First-principles data

* tetragonal MnInP in P4/nmm, no. 129: DFT (PBEsol) lowest optical phonon at the zone centre (negative if imaginary) 87.04 cm⁻¹
* rhombohedral Ga₅P₄Sb in R3m, no. 160, at p = 4.5 GPa: r2SCAN meta-GGA calculated band gap 0.3 eV
* orthorhombic AlV₂ in Cmcm, no. 63: r2SCAN meta-GGA (remark: without LO-TO splitting) top optical phonon 392 cm⁻¹
* monoclinic In₂Ag₂S₃Se in C2, no. 5: PET-MAD-S 1.6 (machine-learned potential) bulk modulus 50 GPa
* cubic Au₃PtMg₄Sb₄ in P4̄3m, no. 215: PET-OMAD-S (machine-learned potential) volume 22 Å³ per atom
* orthorhombic InLuOS in Cmme, no. 67: r2SCAN meta-GGA (remark: without LO-TO splitting) top optical phonon 532 cm⁻¹
* Ni3In2Ge in P6/mmm: HISS volume 16 Å³ per atom
* pretulite (scandium(III) phosphate): DFT (PBEsol) (remark: without LO-TO splitting) top optical phonon 1061 cm⁻¹
* trigonal Hg₅CdTe₆ in P3m1, no. 156, uniaxial strain ∥ [0001]: +1.6%: BEEF-vdW energy relative to the unstrained cell 1.188 meV/atom, uniaxial stress, positive in tension 0.654 GPa
* Cu3Ni in P63/mmc: DFT (PBEsol) resistivity from phonons at 300 K (in the basal plane) 3.541 μΩ cm, resistivity from phonons at 300 K (along c) 3.095 μΩ cm, electron-phonon coupling constant λ 0.106, electrons' mean free path at 300 K 25.32 nm [experiment: Cu0.75Ni0.25 (alloy, Fm-3m): resistivity = 30.6 μΩ cm (polycrystal, 293 K, annealed, nominal composition)]
* A-lanthanum sesquioxide, uniaxial strain ∥ [112̄0]: -1.5%: r2SCAN meta-GGA calculated band gap 4.2 eV [experiment: unstrained La2O3 (P-3m1): band gap = 6.0 eV (approximate)]
* monoclinic lutetium sesquiselenide in P2₁/m, no. 11: HSE12 volume 25 Å³ per atom
* trigonal AuAg₂Li₃At₆ in P31m, no. 157: HSE06 hybrid DFT volume 37 Å³ per atom
* tetragonal VTiAs in P4/nmm, no. 129: DFT (PBEsol) resistivity times mean free path, ρλ (in the basal plane) 17.46 10⁻¹⁶ Ω m², resistivity times mean free path, ρλ (along c) 21.98 10⁻¹⁶ Ω m², Poisson's ratio (Hill average) 0.259, longitudinal speed of sound in a polycrystal 6.101 km/s, transverse speed of sound in a polycrystal 3.481 km/s, elastic Debye temperature 463.2 K
* tetragonal SnPd₂Rh in P4/mmm, no. 123: PBEsol+SOC density of states within about 0.2 eV of the Fermi level 0.989 states/eV per atom
* trigonal Zn₃CdSe₃Te in P3m1, no. 156: r2SCAN+D4 (remark: doubtful: the gap is so narrow that the bands may be inverted) hole mass (harmonic mean over directions) 0.272 m_e